DFT results

| Crystal | System | Theory | Remark | Result |
|---|---|---|---|---|
| the aqueous cleavage of the Si-O bond of Si(OH)3-OAl(OH)2(H2O) (a cluster model of a silicate of Al) by F⁻ | 3 further explicit waters, etchant at 1 mol/L, associative path | PBE0-D3(BJ)/SMD//B3LYP-D4 | this method missed its lab check; the change with temperature is unreliable; the metal has fewer neighbors than in many solids, so may react far more easily than its film; the metal may hold too few waters; forms with a further bridge, which can be much lower, were left out | lg(k/s⁻¹) per bond from Eyring theory at 80 °C and c(etchant) = 1 mol/L 1.8 |
| acidic Ti–O hydrolysis (cluster: Ti(OH)₃-OTi(OH)₃, model for: TiO₂, etchant: aq. H₃O⁺) | 3 further explicit waters, etchant at 1 mol/L, hydrolysis | PBE0-D3(BJ)/SMD//B3LYP-D4 | this method missed its lab check; the change with temperature is unreliable; the metal has fewer neighbors than in many solids, so may react far more easily than its film; the metal may hold too few waters; ωB97M-V's barriers on metals are below measured ones; forms with a further bridge, which can be much lower, were left out | lg(k/s⁻¹) per bond from Eyring theory at 80 °C and c(etchant) = 1 mol/L 4.2; lg(k/s⁻¹) per bond from Eyring theory at 160 °C and c(etchant) = 1 mol/L 3.6 |
| B(OH)₂-OSi(OH)₃ + NH₃ reaction in water (B–O cleavage, borosilicate glass cluster model) | 3 further explicit waters, etchant at 1 mol/L, associative path | PBE0-D3(BJ)/SMD//B3LYP-D4 | this method missed its lab check; the change with temperature is unreliable | lg(k/s⁻¹) per bond from Eyring theory at 80 °C and c(etchant) = 1 mol/L -2.4 |
| aqueous etch step in which H2O, aided by ethylenediamine (en), breaks the Si-O bond of the SiO₂ model cluster Si(OH)₃-OSiH₃ | 3 further explicit waters, etchant at 1 mol/L, associative path | PBE0-D3(BJ)/SMD//B3LYP-D4 | this method missed its lab check; the change with temperature is unreliable | lg(k/s⁻¹) per bond from Eyring theory at 80 °C and c(etchant) = 1 mol/L 3.7 |
| aqueous cleavage of the Si-O bond of Si(OH)-O at a corner of the cube Si8O12, whose other corners bear H (a cluster model of SiO2) by F⁻ | 3 further explicit waters, etchant at 1 mol/L, associative path | LC-ωPBE-D3(BJ)/SMD//B3LYP-D4 | this method missed its lab check; the change with temperature is unreliable; B3LYP-D4 and ωB97M-V disagree, so the saddle may be misplaced | lg(k/s⁻¹) per bond from Eyring theory at 80 °C and c(etchant) = 1 mol/L -6.2 |
| the aqueous cleavage of the Ge-Sn bond of GeH3-SnH3 (a cluster model of GeSn) by HF2⁻ | 3 further explicit waters, etchant at 1 mol/L, direct path with no adduct | ωB97M-V/C-PCM//B3LYP-D4 | this method missed its lab check; the change with temperature is unreliable | lg(k/s⁻¹) per bond from Eyring theory at 80 °C and c(etchant) = 1 mol/L -6.9 |
| Ge-Ge bond cleavage by HF in the germanium cluster model Ge(GeH₃)₃-GeH₃ in water | 3 further explicit waters, etchant at 1 mol/L, direct path with no adduct | PBE0-D3(BJ)/SMD//B3LYP-D4 | this method missed its lab check; the change with temperature is unreliable; ωB97M-V's barriers for Ge and SiGe are far above those from measured etch rates | lg(k/s⁻¹) per bond from Eyring theory at 80 °C and c(etchant) = 1 mol/L -15.5 |
| the aqueous cleavage of the Si-Si bond of Si(SiH3)(OH)2-SiH3 (a cluster model of silicon) by HF | 3 further explicit waters, etchant at 1 mol/L, associative path | LC-ωPBE-D3(BJ)/SMD//B3LYP-D4 | this method missed its lab check; the change with temperature is unreliable | lg(k/s⁻¹) per bond from Eyring theory at 80 °C and c(etchant) = 1 mol/L -2.1 |